First-principles data

Within r2SCAN meta-GGA, MgCN2 in R-3m (+1.2% biaxial strain in the (0001) plane) is found to have a conduction-band effective mass of 0.94 m_0. rhombohedral InBPSb in R3m, rhombohedral (-1.5% biaxial strain in the (0001) plane) was studied in GGA-PBEsol (remark: doubtful: the gap is so narrow that the bands may be inverted), where its conduction-band effective mass equals 0.31 m_0. Within revPBE, SbCuS2 in P3m1 is found to have a conduction-band effective mass of 0.16 m_0. Within PBE+D3(BJ), CaF2 in Fm-3m (at 4 GPa) is found to have a conduction-band effective mass of 0.56 m_0. trigonal In2GaN3 in P-3m1, trigonal was studied in DFT-LDA (remark: doubtful: the gap is so narrow that the bands may be inverted), where its conduction-band effective mass equals 0.22 m_0. Li2O in Fm-3m (-2% biaxial strain in the (001) plane) was studied in mBJ, where its conduction-band effective mass equals 0.58 m_0. Within GFN1-xTB (tight binding), cubic BAs (+1.2% biaxial strain in the (111) plane) is found to have a conduction-band effective mass of 0.36 m_0. zinc-blende InP in F-43m (+1.5% biaxial strain in the (001) plane) was studied in GGA-PBEsol, where its conduction-band effective mass equals 0.04 m_0. Measurements on unstrained InP (F-43m) find an electron mass of 0.077 m_e (at Γ). cubic K2AgBiCl6 in Fm-3m, cubic was studied in r2SCAN meta-GGA, where its conduction-band effective mass equals 0.38 m_0. zinc-blende GaAs in F-43m, cubic (-1.5% biaxial strain in the (111) plane) was studied in GGA-PBEsol, where its conduction-band effective mass equals 0.03 m_0. Measurements on unstrained GaAs (F-43m) find an electron mass of 0.0665 m_e (bulk). omeiite (OsAs2) in Pnnm was studied in rSCAN (remark: doubtful), where its conduction-band effective mass equals 0.80 m_0. Within GGA-PBEsol, tetragonal Cd3S2Se in I-4m2, tetragonal is found to have a conduction-band effective mass of 0.09 m_0.